First-principles data

DFT (PBEsol) run on NbRhPtPd (I-4m2) finished: bulk modulus = 263 GPa
PET-OMat-S+D3(BJ) (machine-learned potential) run on MgHg2Te3 (Cc) finished: bulk modulus = 38 GPa
DFT (PBEsol) run on V4CuAgGa2 (Pm) finished: bulk modulus = 156 GPa
SevenNet-l3i5 (machine-learned potential) run on AlGa5P2As4 (C2/m) finished: bulk modulus = 68 GPa